Simulation summary

Task: estimate the PBE result for ordered ZnHf0.5Zr0.5O3 in Fm-3m, No. 225.
Answer: lowest optical-branch frequency at the BZ center (negative for an imaginary mode) -321.7 cm^-1

Task: estimate the PBE result for F4NaY in R-3m, No. 166 (remark: doubtful).
Answer: lowest optical-branch frequency at the BZ center (negative for an imaginary mode) 122.8 cm^-1